Task: estimate the QSGW result for Li$_{2}$ZnSiSe$_{4}$ (space group No. 7).
Answer: least direct gap by QSGW 5.05 eV